DFT results

## Ga-Zn-O in the amorphous phase (Ga:Zn at. ratio 1:5), O atom (bonded to 4 Zn; 2.87 Å from the defect) at an O vacancy (charge 0; the missing O was bonded to 4 Zn; nearest metals Zn at 1.5 Å, Zn at 1.7 Å, Zn at 2.0 Å, Zn at 2.1 Å and Zn at 2.8 Å)
r²SCAN results
remark: such values missed their lab check; a learned potential made the glass
oxygen-17 quadrupolar coupling C_Q: 1.76 MHz
quadrupole asymmetry parameter η: 0.84

## adsorbate-free W(110) against non-crystalline Si3N4 with 4.3 NH2 and 4.3 NH per square nanometre, initial uptake of tetrakis(tert-butoxo)hafnium after the inhibitor acetic acid (100 Pa; a full layer wherever it stays), p_precursor = 10 Pa
transition-state theory on rev-vdW-DF2//r²SCAN+rVV10 (no better than guessing on published processes) results
remark: this method missed its lab check on sticking probabilities; first steps on ideal surfaces, not a film's selectivity; one patch of a glass that a learned potential made; the slab has a lower form; this approach missed its lab check on selectivity; uptake on Si3N4 is rough; uptake on W(110) is rough
log10 of the ratio of the uptake rate on W(110) to that on Si3N4 at 150 °C: -34.3
log10 of the ratio of the uptake rate on W(110) to that on Si3N4 at 250 °C: -27.8
log10 of the ratio of the uptake rate on W(110) to that on Si3N4 at 350 °C: -23.4

## interstitial H2 molecule in Ga2O3 (amorphous), mean over sites next to voids
HSE06 results
remark: a learned potential made the glass; not checked against measurements
lowest single-hop E_a (H2 → metal–H + OH, q = 0): 0.91 eV
E_mig of the lowest-barrier single jump of H2 at q = 0: 1.38 eV

## reaction Al(EtCp)* → Al* + (EtCp)* on Al/Co-terminated CoAl(110)
RPBE//rev-vdW-DF2 results
remark: DFT didn't follow the whole path
activation barrier relative to the adsorbed reactant: 1.60 eV
apparent activation barrier, referenced to the gas-phase reactant: -0.65 eV

## In-Zn-O in the amorphous phase (In:Zn at. ratio 1:2), Zn atom (bonded to 5 O; 3.01 Å from the defect) at an O vacancy (charge +2; the missing O was bonded to 4 In; nearest metals In at 2.1 Å, In at 2.2 Å, In at 2.4 Å, In at 2.8 Å and Zn at 3.0 Å)
LAK on r²SCAN geometries results
remark: such values missed their lab check; a learned potential made the glass; includes a lasting rearrangement of the glass; the sign means little, as η is near 1
⁶⁷Zn quadrupole coupling constant (C_Q): 23.6 MHz

## gas-phase reaction PdCp(allyl) + NH3 → PdCp(NH2) + propene
transition-state theory on CCSD(T)//PBE0-D3(BJ) results
remark: not checked against measurements; the saddle lies below the separated products; a ground state's spin is unsure; the barrier from the reactants' complex may be much higher
common logarithm of the pseudo-unimolecular rate constant in s⁻¹ at 200 °C with the co-reactant at 100 Pa: -10.0
common logarithm of the pseudo-unimolecular rate constant in s⁻¹ at 300 °C with the co-reactant at 100 Pa: -7.8
common logarithm of the pseudo-unimolecular rate constant in s⁻¹ at 400 °C with the co-reactant at 100 Pa: -6.3

## NiF2(110), reaction Ni* + 2 F* + 2 Sn(acac)2(g) → Ni vacancy + Ni(acac)2(g) + 2 SnF(acac)(g) at a top Ni atom (originally bonded to 5 F), 1.20 nm^2 surface supercell
HSE06-D3(BJ)//r²SCAN+rVV10 results
remark: r2SCAN+rVV10 missed its lab check on which materials etch; another spin state is close in energy
overall ΔE per removed atom: 3.20 eV

## gas-phase ion-pair formation e⁻ + Hdmamp → dmamp⁺ (rearranged) + H⁻ + e⁻, parent molecule: 1-dimethylamino-2-methyl-2-propanol, dmamp: 1-dimethylamino-2-methyl-2-propoxyl radical
B2GP-PLYP-D3(BJ)//ωB97X-D3(BJ) results
remark: not checked against measurements
thermochemical threshold E_th(0 K): 8.49 eV

## hydrolytic Si–O bond scission by water alone in aqueous Si(OH)3-OGa(OH)2(H2O) (a molecular model of gallium silicate), 3 additional explicit water molecules, pure water, associative mechanism
LC-ωPBE-D3(BJ)/SMD//B3LYP-D4 results
remark: this method missed its lab check; the change with temperature is unreliable; the metal has fewer neighbors than in many solids, so may react far more easily than its film; the metal may hold too few waters; forms with a further bridge, which can be much lower, were left out
lg(k/s⁻¹) per bond from Eyring theory in pure H2O at 80 °C: 1.7
lg(k/s⁻¹) per bond from Eyring theory in pure H2O at 160 °C: 2.4

## the reaction cyclo[C(CH2CH3)(SiCl)CHCHCHCH]* → cyclo[C(CH2CH3)(Si)CHCHCHCH]* + Cl* on Ni/Si-terminated NiSi(111)
RPBE//rev-vdW-DF2 results
remark: not checked against measurements; the surface itself rearranges
energy change of the surface reaction, each species adsorbed on its own: -0.35 eV

## reaction YOCl(g) + e⁻ → YO⁺(g) + Cl(g) + 2e⁻
r²SCAN-D4//ωB97X-D3(BJ) results
remark: not checked against measurements
thermochemical threshold E_th(0 K): 10.81 eV

## a-SiO2 with a surface OH coverage of 4.1 per nm², reaction [C4H7O2]* + HfCl4 → Cl* + [C4H7O2]HfCl3 at a full inhibitor layer of butanoic acid (bound by nPrCOOH + OH* → C4H7O2* + H2O; 3.4 per nm²), less one molecule per cell,, 10 Pa gas pressure, 1.45 nm² cell
transition-state theory on optB88-vdW//r²SCAN+rVV10 results
remark: not checked against measurements; a higher saddle may lie on the way; an unconfirmed saddle; one patch of a glass that a learned potential made; the slab has a lower form; with estimated vibrations
log10 k_fwd (k_fwd in s⁻¹, adsorbed reactant) at 250 °C: -4.8

## H2O* on m-HfO2(001) fluorinated with 7.6 bridging F per nm², molecular adsorption, coverage 0.95 nm⁻²
rev-vdW-DF2//r²SCAN+rVV10 results
remark: not checked against measurements; one of several forms of this termination; the surface is metastable, as it has a lower form
E_slab+ads − E_slab − E_ads,free: -1.19 eV

## NH3 on the Si/Ti-terminated (0001) surface of Ti5Si3
rev-vdW-DF2 results
remark: the program warned about an electronic state
ΔE_ZPE upon adsorption: 0.1 eV
sum of net atomic Bader charges over the adsorbate: 0.05 e
work function change upon adsorption at one adsorbate per 1.44 nm²: -0.60 eV
upper end of the adsorbate's harmonic vibrational spectrum: 3453 cm^-1

## zirconium-doped Pca2_1 HfO2 (75% of cation sites) with the dopants filling neighbouring cation planes perpendicular to the polar c axis successively, zero stress, Zr24Hf8O64 supercell, homogeneous switching with the polar and spacer layers exchanging roles
PBEsol results
remark: the same calculation in r2SCAN+rVV10 missed its lab check; another path to the same state is lower; real films switch at far lower fields
theoretical intrinsic coercivity from the steepest slope of the polarization-reversal path, forward: 16.7 MV/cm
backward-switching intrinsic E_c, from the steepest gradient of the energy–polarization path: 16.7 MV/cm

## the gas-phase dissociative electron attachment e⁻ + SiOBr2 → SiOBr + Br⁻
ωB97M-V//ωB97X-D3(BJ) results
remark: not checked against measurements
thermochemical threshold E_th(0 K): 0.25 eV

## vacancy-compensated Sc-doped Pca2₁ Hf0.5Zr0.5O2, Sc on 12.5% of cation sites and vacancies on 3.12% of O sites, stress-free, one SQS (Hf14Zr14Sc4O62), homogeneous switching, polar layers become spacers and spacers become polar
LDA results
remark: not checked against measurements
ferroelectric switching barrier: 38.2 meV per formula unit
relative energy of the reversed state (initial state = 0, dopants not redistributed): 34.0 meV per formula unit
half the switched polarization along c: 40.3 μC/cm2

## trivalent silicon defect bonded to three oxygen atoms near the SiO2/Si(001) interface in model 2, 2.6 Å into the amorphous SiO2 from interface 1, total charge 0, reaction: Si• + HF → Si-F + H
HSE06 results
remark: one path at one site in one model; the released atom ends up bonded, not free; may include a change elsewhere in the stack; the reactants have a lower arrangement; not checked against measurements
energy change from the isolated neutral dangling bond and gaseous HF to the initial state: 0.39 eV

## gas-phase dissociative ionization e⁻ + GaMe3(SMe2) → GaMe3 + Me2S⁺ + 2 e⁻
B2GP-PLYP-D3(BJ)//ωB97X-D3(BJ) results
remark: not checked against measurements
thermochemical threshold E_th(0 K): 9.13 eV

## ferroelectric Pca2_1 Hf0.5Zr0.5O2(001) film sandwiched between W(110) electrodes under short-circuit conditions, 8 cation planes thick, ordered alloy, bcc W strained to fit the film, abrupt single-domain model, polarization counted from cubic fluorite, with 1/2 O added for each outermost cation at its top interface, polarized away from the top interface, at the interface that the polarization points toward
r²SCAN+rVV10 results
remark: not checked against measurements
interfacial Hf–W contact density (Hf in the film, W in the electrode): 15.1 per nm²
minimum Hf(film)–W(electrode) interatomic distance d_min: 2.85 angstrom
avg. contact length, film Hf to electrode W: 3.30 angstrom

## adsorbate-free Mo (110) facet, O atom (in CH3OS; bonded to S, and to Mo of the surface) of reacted MeSO3H (split into CH3OS (on Mo), O (on Mo) and OH (on Mo)), θ = 0.89 nm⁻²
r²SCAN ΔSCF on r²SCAN+rVV10 geometries results
remark: not checked against measurements; other products may be lower
core-level O 1s binding-energy shift (relative to O bonded to S in gaseous MeSO3H, after adding the adsorbate-free surface's work function): -3.24 eV
initial-state part of the O 1s shift (relative to O bonded to S in gaseous MeSO3H, after adding the adsorbate-free surface's work function): 0.86 eV
final-state (screening) part of the O 1s shift (relative to O bonded to S in gaseous MeSO3H, after adding the adsorbate-free surface's work function): -4.10 eV

## adsorbate-free hexagonal La2O3(0001) surface, reaction La(hfac)2* + Hhfac(g) → La(hfac)3* + H* (on O) at a top La atom (originally bonded to 6 O), 1.20 nm^2 surface supercell
ωB97M-V//r²SCAN+rVV10 results
remark: not checked against measurements; a state may be metastable; crowded by its periodic images
ligand uptake energy (negative = exothermic): -2.38 eV

## bare (111)-oriented Cu, band of the symmetric Hf-Cl stretch of Cl bonded to Hf (one mode per cell) at the reacting site after the step HfCl4 → HfCl3* + Cl*, supercell cross-section 0.9 nm²
rev-vdW-DF2 results
remark: the product may have lower forms
average interatomic distance in the bonds that stretch: 2.332 angstrom

## bare (110) face of tungsten, acetic acid adsorbed, simulation cell cross-section 1.13 nm²
transition-state theory on r²SCAN+rVV10 results
remark: the adsorbed molecule has a nearly broken bond
Arrhenius activation energy for molecular desorption (250 °C): 2.08 eV
log10 of the attempt frequency for molecular desorption in s⁻¹ at 250 °C: 18.9
common logarithm of k_des in s⁻¹ for the molecularly adsorbed species leaving intact at 150 °C: -5.9
common logarithm of k_des in s⁻¹ for the molecularly adsorbed species leaving intact at 250 °C: -1.2
common logarithm of k_des in s⁻¹ for the molecularly adsorbed species leaving intact at 350 °C: 2.0
common logarithm of k_des in s⁻¹ for the molecularly adsorbed species leaving intact at 450 °C: 4.3

## adsorption structure of HCl on bare, non-hydroxylated β-Si3N4(10-10), molecular adsorption, coverage 0.76 nm⁻²
ωB97M-V//r²SCAN+rVV10 results
remark: not checked against measurements; at best metastable, as a reacted form is lower in r2SCAN+rVV10
E_slab+ads − E_slab − E_ads,free: -0.65 eV

## OSG network (SiCOH) of composition Si32C16O48H32 whose bridging units are 25% CH2, reaction Si-O + H2 → Si-H + H-O of one molecule with one Si-O bond, attack on Si bonded to 3 O and 1 C, cleaving one typical 1.62 Å bond to O that bridges 2 Si at 138°
r²SCAN on r²SCAN+rVV10 geometries results
remark: barely checked against measurements; the glass is a bond-switching model; probably about 0.2 eV too low, to judge by coupled cluster on molecules
transition state energy E_TS (referenced to the free gas and pristine glass): 2.99 eV
barrier height from the molecule's lowest-energy configuration adjacent to the bond: 2.92 eV

## amorphous In-Ga-Zn oxide (In:Ga:Zn = 1:1:2), O atom (of a hydroxyl; neighbours Ga at 1.88 Å (which has 4 O), In at 2.15 Å (4 O); H at 0.966 Å; 0.97 Å from the defect) at interstitial H (charge -1; as a hydroxyl; nearest metals Ga at 2.4 Å, In at 2.6 Å, Zn at 2.9 Å, Ga at 3.1 Å and Ga at 3.3 Å)
r²SCAN results
remark: not checked against measurements; a learned potential made the glass; metals trap two of the electrons, and in HSE06 such forms are almost never as stable as charge +1; includes a lasting rearrangement of the glass; without the cell's charged background, about 0.2 eV higher per unit of positive charge; with the core hole its sign may differ
initial-state oxygen 1s core-electron binding energy minus its mean value in the film without defects: 0.86 eV
ΔE_B(O 1s, initial state) with respect to the same site in the defect-free cell: 1.13 eV

## reaction Al(Me-amd)* → Al* + Me-amd* on Ru(0001), Me-amd: N,N'-dimethylacetamidinate
r²SCAN+rVV10//rev-vdW-DF2 results
remark: this method puts whole depositions too far uphill
energy change of the surface reaction, each species adsorbed on its own: 0.23 eV

## amorphous H12Si108 (a-Si:H, 10 at.% H), reaction Si-Si + H2 → Si-H + H-Si of one molecule with one Si-Si bond, scission of a representative 2.33 Å Si–Si bond, attacked end attached to 4 Si, leaving end to 4 Si at 89°, 111° and 134° relative to the scissile bond
r²SCAN+rVV10 results
remark: a learned potential made the glass
calculated E_LUMO − E_HOMO at Γ for the starting cell without the molecule: 1.25 eV
calculated zone-centre energy gap of the cell before the neighbouring molecule reacts: 1.25 eV
calculated band gap E_g at Γ for the transition structure: 1.15 eV
calculated Γ–Γ gap of the periodic cell in the product configuration: 1.30 eV

## Hf-site Sn in free-standing 1T-HfS2 single layer
r²SCAN+rVV10 results
remark: not checked against measurements
formation energy when neutral (from α-Sn and hcp Hf): 4.33 eV

## wurtzite gallium nitride (No. 186), Pt_Ga defect
HSE06 results
d_min(Pt–N), q = +2: 1.96 angstrom
Pt off-site displacement, q = +2: 0.08 angstrom
d_min(Pt–N), q = +1: 2.01 angstrom
Pt off-site displacement, q = +1: 0.03 angstrom
d_min(Pt–N), q = 0: 2.09 angstrom
Pt off-site displacement, q = 0: 0.02 angstrom

## Ir (Fm-3m), P migration by the interstitial mechanism
PBEsol + harmonic transition-state theory on rescaled r²SCAN geometries and vibrations results
remark: not checked against measurements; the small cell strains the interstitial, raising its energy; the small cell strains the saddle, raising its energy; most of the impurity would be trapped at vacancies, so a measured diffusivity would be lower
common logarithm of the diffusion constant in m² s⁻¹ at 100 °C: -37.1
common logarithm of the diffusion constant in m² s⁻¹ at 400 °C: -23.3
common logarithm of the diffusion constant in m² s⁻¹ at 800 °C: -16.9
diffusion activation energy Q (from the slope of the Arrhenius plot at 400 °C): 2.30 eV
log10 D_0 (D_0 in m²/s, T = 400 °C): -6.1